Computed values

LAK on r2SCAN geometries gives an In atom (bonded to 5 O; to 4 O without the defect; 3.68 Å from the defect) at interstitial H (charge -1; as H on metal; nearest metals Ga at 1.8 Å, In at 1.9 Å, Ga at 2.7 Å, Zn at 3.0 Å and In at 3.1 Å) in amorphous form of InGaZnO4 (remark: such values missed their lab check, which had only other elements; a learned potential made the glass; usually not the lowest form at this charge) a ¹¹⁵In NQCC (C_Q) of -183 MHz. RPBE on rescaled r2SCAN geometries gives the Ti-C pair (Ti on Al's site and interstitial C) in CuAl2 (space group I4/mcm) (θ phase structure, 96-site supercell, 1.94 Å apart, sharing 1 host neighbour, C beside 3 Al) (remark: not checked against measurements; the interaction reaches far, so further shells and periodic images may matter; may not be converged with the k-mesh) a binding energy (positive for attraction) of 0.128 eV. PBEsol on rescaled r2SCAN geometries predicts that an unsupported (111) film with a thickness of 1.1 nm, made of metallic rhodium (space group Fm-3m) (slab of 5 atomic layers, ordered N adlayer (8 atoms/nm²) on the top surface, 300 K, transport along [10-1]) (remark: not checked against measurements; functionals differ widely on its moments) has a ballistic conductance per unit width for a Fermi level shift of -0.2 eV of 21.5 G₀/nm, a ballistic conductance per unit width for a Fermi level shift of -0.1 eV of 23.4 G₀/nm, a ballistic conductance per unit width for a Fermi level shift of +0.1 eV of 21.2 G₀/nm and a ballistic conductance per unit width for a Fermi level shift of +0.2 eV of 20.8 G₀/nm. optB88-vdW//rev-vdW-DF2 gives Mo(NH)Br3 on Mo/N-terminated β-Mo2N(001) (remark: the same calculation in rev-vdW-DF2 missed its lab check; the program warned about an electronic state) an E_form using solid Mo and HBr, NH3 and H2 gases as references of -6.04 eV. r2SCAN+rVV10 gives a single Ag adatom on monolayer h-BN (adsorption only, no surface reaction) (remark: this method missed its lab check) an energy required to remove the adatom from the surface to vacuum as a free atom of 0.29 eV. harmonic transition-state theory on RPBE//rev-vdW-DF2 predicts that Mo(PF)F2* → MoF2* + PF* on Mo(110) has a base-10 logarithm of the forward reaction rate constant in s⁻¹ at 200 °C of 8.1, a base-10 logarithm of the forward reaction rate constant in s⁻¹ at 300 °C of 8.9, a base-10 logarithm of the forward reaction rate constant in s⁻¹ at 400 °C of 9.4 and a log10 of the reverse rate coefficient in s⁻¹ per surface site at 300 °C, for unit coverages of the reacting species of 7.3. hybrid DFT (HSE06) gives Ru_Mo defect in a free-standing 2H-MoS2 monolayer (remark: such sites, shapes and spins missed their lab check) a total magnetic moment (spin only) in charge state +2 of 0.0 Bohr magnetons, a distance from Ru to the nearest S atom, charge state q = +2 of 2.36 Å, a Bader (QTAIM) charge of the Ru atom, q = +2 of 0.53 e, a total magnetic moment (spin only) in charge state +1 of 1 Bohr magnetons, a distance from Ru to the nearest S atom, charge state q = +1 of 2.33 Å and a Bader (QTAIM) charge of the Ru atom, q = +1 of 0.57 e. HSE06-D3(BJ)//r2SCAN+rVV10 predicts that the reaction O-H* + SiH3Me → O-SiH2Me* + H2 (SiH3Me = methylsilane) on amorphous Al2O3 surface with an OH density of 7.2 nm⁻² (supercell area of 1.11 nm²) (remark: r2SCAN+rVV10 missed its lab check on barriers; a higher saddle may lie on the way; one patch of a glass that a learned potential made; other bonds change too; the slab has a lower form) has an apparent activation energy relative to the separated reactants of 0.15 eV. HSE06 ΔSCF on r2SCAN+rVV10 geometries gives a Cl atom (bonded to 2 Zn of the surface) of reacted HfCl4 (split into Cl3Hf (on F, O and Zn) and Cl (on Zn)) on fluorinated wurtzite ZnO(10-10), with 11.9 F per nm² (adsorbate coverage of 0.75 per nm²) (remark: not checked against measurements; the surface is metastable, as it has a lower form; other products may be lower) a Cl 2p3/2 BE shift (reference: Cl attached to Hf in HfCl4 vapor) of -0.52 eV. harmonic transition-state theory on rev-vdW-DF2 predicts that the splitting of CHOH* into CH* and OH* on the TaSi2(10-12) surface with silicon as the outermost layer (remark: this method missed its lab check on barriers; the surface itself rearranges) has a base-10 logarithm of the forward reaction rate constant in s⁻¹ at 200 °C of 8.8, a base-10 logarithm of the forward reaction rate constant in s⁻¹ at 300 °C of 9.6 and a base-10 logarithm of the forward reaction rate constant in s⁻¹ at 400 °C of 10.1. B2GP-PLYP-D3(BJ)//ωB97X-D3(BJ) predicts that the gas-phase dissociative ionization e⁻ + Sb(SH)3 → Sb(SH)2⁺ + SH + 2 e⁻ (remark: not checked against measurements) has a thermochemical threshold Eth(0 K) of 9.76 eV. HSE06 on r2SCAN geometries predicts that an In atom (neighbours O at 2.04, 2.18, 2.24 and 2.30 Å; H at 1.81 Å; nearest metal In at 3.31 Å; 1.81 Å from the defect) at an O vacancy holding one H (charge +1; as H on metal; the missing O was bonded to 3 In; nearest metals In at 1.8 Å, In at 2.1 Å, In at 3.5 Å, In at 3.6 Å and In at 3.6 Å) in amorphous In-Zn mixed oxide with a molar In-to-Zn ratio of 2:1 (remark: such values missed their lab check, which had only other elements; a learned potential made the glass; includes a lasting rearrangement of the glass) has a ¹¹⁵In NQCC (C_Q) of -304 MHz and an EFG tensor asymmetry of 0.22. DD-PBE0 on HSE06 geometries gives interstitial Mo in monoclinic HfO2 (space group P21/c) (charge -1, spin 1/2, about C1 symmetry, nucleus: O with 4 Hf at 2.16 to 2.25 Å, 3.04 Å from the atom with the most spin) a Fermi contact hyperfine coupling a_iso of ¹⁷O of -30.2 MHz, an electron–nuclear dipolar coupling constant T for ¹⁷O (A∥ = A_iso + 2T) of -4.31 MHz, a ¹⁷O CQ of -0.58 MHz and a spin-up minus spin-down electron count in the atom's Voronoi cell of 0.044 electrons. hybrid DFT (HSE06) predicts that a copper atom occupying a titanium lattice site (CuTi) in anatase titanium(IV) oxide (space group I41/amd) (charge +1, spin 2, about Cs symmetry, nucleus: Ti with 6 O at 1.84 to 2.28 Å, 3.32 Å from the atom with the most spin) (remark: not checked against measurements; a lower, rearranged state exists) has a CQ(⁴⁷Ti) of 39.5 MHz and an asymmetry parameter of the electric-field-gradient (EFG) tensor of 0.53. r2SCAN-D4//ωB97X-D3(BJ) predicts that the appearance of H⁺ from gaseous CHCl2I under electron impact (co-products: CCl2I + 2 e⁻) has a thermochemical threshold Eth(0 K) of 17.26 eV. r2SCAN with semicore states predicts that a Ga atom (bonded to 5 O at 1.89 to 2.12 Å) in amorphous mixed oxide of indium, gallium and zinc in the atomic proportions 1:2:1 (defect-free, melt-quenched sample 1) (remark: such values missed their lab check; a learned potential made the glass) has a ⁷¹Ga quadrupole coupling constant (C_Q) of -20.1 MHz. ωB97X-D3(BJ) gives gaseous GaMe2(NC4H8) (name: dimethyl(pyrrolidino)gallium) a Hirshfeld partial charge on gallium of 0.51 e, a Hirshfeld charge per methyl ligand of -0.16 e and a Hirshfeld charge on the pyrrolidino ligand of -0.19 e. hybrid DFT (HSE06) predicts that copper in an interstitial position (Cu_i) in quartz (silicon(IV) oxide) (space group P3221) (charge 0, spin 1/2, about C2 symmetry, nucleus: Cu with 2 O at 2.15 to 2.16 Å and 1 Si at 2.33 Å, part of the defect and with the most spin) (remark: not checked against measurements; this charge is never the stable one; the sign means little, as η is near 1) has a copper-63 quadrupolar coupling constant of 21.0 MHz and an asymmetry parameter of the electric-field-gradient (EFG) tensor of 0.97. r2SCAN+rVV10 gives the band of the antisymmetric N-H stretch of hydrogen-bonded NH2 bonded to Si (the higher in wavenumber of 2 such; one mode per cell) at the reacting site after the step N-MoF5* + NH3 → N-MoF4(NH2)* + HF (earlier: MoF6 binds at N-H and loses F as HF; one surface proton had also moved) on β-Si3N4(0001) with NH2 and NH coverages of 6.0 and 6.0 nm⁻² (simulation cell of 1.5 nm²) (remark: such values missed their lab check in r2SCAN+rVV10; the product may have lower forms) a harmonic frequency ω of 3653 cm⁻¹ and a harmonic wavenumber after deuteration (H → D) of 2692 cm⁻¹. PBEsol + Boltzmann transport with a constant mean free path predicts that GeHf2 (space group I4/mcm) (structure optimized with r2SCAN) (remark: not checked against measurements) has a three-axis-averaged transverse orbital Δρ/ρ(0) at Bℓ = 100 T nm (ℓ the mean free path) of 2.4 %, a three-axis-averaged transverse orbital Δρ/ρ(0) at Bℓ = 1000 T nm (ℓ the mean free path) of 58 %, a longitudinal Lorentz-force magnetoresistance Δρ/ρ0 (three-axis mean, B × mean free path = 100 T nm) of 0.88 % and a longitudinal Lorentz-force magnetoresistance Δρ/ρ0 (three-axis mean, B × mean free path = 1000 T nm) of 13 %. ωB97M-V//ωB97X-D3(BJ) gives the gas-phase dissociation SiH(OMe)⁺ → SiH⁺ + OCH3 (remark: not checked against measurements) a D(0 K) of 3.96 eV. hybrid DFT (HSE06) predicts that B on N's site in Si2CN4 (space group Aea2) (on the 8b site with 1 C neighbours at a mean 1.21 Å, with the pure elements as reservoirs) (remark: not checked against measurements) has a defect formation energy at mid-gap of 3.81 eV, an equilibrium charge state for a mid-gap Fermi level of 1 e, an E_form at the VBM (q = +2) of -0.47 eV, an E_form at the VBM (q = +1) of 0.90 eV, an E_form at the VBM (q = 0) of 3.96 eV and an E_form at the VBM (q = -1) of 7.67 eV. PBE0-D3(BJ)/SMD//B3LYP-D4 predicts that the aqueous cleavage of the Si-O bond of SiH2(OSiH3)-OSiH3 (a cluster model of hydrogen silsesquioxane) by water (helped by H3PO4) (3 additional explicit H₂O, etchant at 1 mol L⁻¹, associative reaction path) (remark: this method missed its lab check) has a reactant-complex free energy at 25 °C, referenced to the free reactants of 32.7 kJ/mol, a G(TS1) − ΣG(isolated reactants) at 25 °C (Si–O bond formation and 3 H transfers) of 70.7 kJ/mol, a Gibbs energy of the addition intermediate at 25 °C measured from the isolated reactants of 67.6 kJ/mol and a relative Gibbs energy of the post-reaction complex (25 °C, separated reactants as zero) of 30.9 kJ/mol. PBE0-D3(BJ) gives the gas-phase reaction Sc(acac)3 + H2O → Sc(OH)(acac)2 + Hacac (acac: acetylacetonato) (remark: not checked against measurements) a reaction enthalpy change, ΔH_rxn (298 K) of 78.1 kJ/mol and an entropy of reaction at 298 K and 1 bar of 67 J/(mol K). rev-vdW-DF2//r2SCAN+rVV10 predicts that the reaction Si-H* + Ge2H6 → Si-GeH2(GeH3)* + H2 on Si0.5Ge0.5(100)-(2×1):H (1 H per dimer atom) (supercell area of 1.22 nm²) (remark: r2SCAN+rVV10 missed its lab check on barriers; one random arrangement of the alloy) has an Ea from the adsorbed state of 1.94 eV and an apparent activation energy relative to the separated reactants of 1.60 eV. ωB97M-V/C-PCM//B3LYP-D4 gives the oxidation of the Si–Si bond in the silicon cluster model SiHF2-SiH3 by HO2⁻ in aqueous solution (3 further explicit waters, etchant at 1 mol/L, a second alternative to the lowest path found, multistep oxidation) (remark: this method missed its lab check; rough, as a constrained structure stands in for a saddle) a largest free energy barrier at 25 °C measured from the reactants or any preceding minimum of 77.3 kJ/mol. binary-encounter-Bethe (BEB) theory on Hartree-Fock orbitals with an ωB97M-V threshold gives gaseous Se(NH2)(NEtMe) (name: amido(ethylmethylamido)selenium) (remark: not checked against measurements) a Maxwellian EII rate coefficient at kT_e = 2 eV of 6.4e-16 m³/s, a Maxwellian EII rate coefficient at kT_e = 3 eV of 4.3e-15 m³/s, a Maxwellian EII rate coefficient at kT_e = 5 eV of 2.5e-14 m³/s and a Maxwellian EII rate coefficient at kT_e = 10 eV of 1.2e-13 m³/s. rev-vdW-DF2 gives Al(N(CH3)2)F2/Al3Ta(110) (Al-terminated) a shortest Al-Ta distance (adsorbate Al, surface Ta) of 2.77 Å, a minimum Al-Al bond length between adsorbate and surface of 2.83 Å, a shortest N-Al distance (adsorbate N, surface Al) of 2.02 Å, a shortest F-Al distance (adsorbate F, surface Al) of 1.91 Å, a length of the Al–N bond in the adsorbed state of 1.97 Å and a length of the C–N bond in the adsorbed state of 1.48 Å. rev-vdW-DF2//r2SCAN+rVV10 predicts that the reaction H2(g) + Cl* → H* + HCl(g) (exchange with a surface group; the two bonds swap partners) at a surface Si atom on Si(001)-2x1:Cl containing one P atom in the subsurface position right below the reaction site (surface supercell of 2.36 nm²) (remark: not checked against measurements) has an activation barrier from the adsorbed state of 1.93 eV, a TS energy vs. separated reactants of 1.89 eV and an Eb,rev referenced to the adsorbed products of 1.28 eV. ωB97M-V//ωB97X-D3(BJ) predicts that the H⁻ + TiH2⁺ (rearranged) ion-pair channel of gas-phase TiH3 under electron impact (remark: not checked against measurements; unsure, as CCSD(T) disagrees) has a thermochemical threshold Eth(0 K) of 8.66 eV. ωB97M-V/SMD//B3LYP-D4 predicts that H3O⁺-assisted Si–N bond scission by HF in water at a corner SiH-NH unit of the silicon nitride cage cluster Si4(NH)6 with its remaining corners capped by H (3 extra explicit H2O, [preassociated etchant] = 1 M, associative mechanism) (remark: this method missed its lab check) has a reactant complex (RC) electronic energy relative to infinitely separated reactants of -87.1 kJ/mol, an electronic energy of the first transition state (Si–F bond formation with 3 hydrogen transfers) with respect to the isolated reactants of -85.4 kJ/mol, a ΔEel(separated reactants → intermediate adduct) of -156.6 kJ/mol, an electronic energy ΔE of the second TS (rupture of the Si–N bond) measured from the separated reactants of -154.9 kJ/mol and an electronic energy of the product complex relative to the isolated reactants of -220.5 kJ/mol. scalar-relativistic CCSD(T) gives a pair of neutral Ca and Pd atoms in vacuum (energies in the center-of-mass system, collision at zero impact parameter, lowest state found) (remark: not checked against measurements) a distance of closest approach at 1 eV of 1.775 Å, a distance of closest approach at 3 eV of 1.676 Å, a distance of closest approach at 10 eV of 1.499 Å, a distance of closest approach at 30 eV of 1.289 Å, a distance of closest approach at 100 eV of 1.031 Å and a distance of closest approach at 300 eV of 0.808 Å.